DFT results

According to r2SCAN with half a core hole, an O atom (neighbours Ga at 1.88 Å (which has 4 O), Ga at 1.88 Å (5 O), In at 2.07 Å (5 O); 3.93 Å from the defect) at an O vacancy (charge 0; the missing O was bonded to 2 In, 1 Ga and 1 Zn; nearest metals Zn at 1.5 Å, In at 1.9 Å, Ga at 2.1 Å, In at 3.0 Å and Ga at 3.6 Å) in InGaZnO4 quenched into the amorphous state at 3 K ps⁻¹ (remark: such values missed their lab check; a learned potential made the glass; includes a lasting rearrangement of the glass) has an O K-edge XAS onset shift vs. the same atom in the defect-free structure of 0.14 eV and a ΔE_centroid (O K-edge XAS, relative to the same atom without the defect) of 0.01 eV.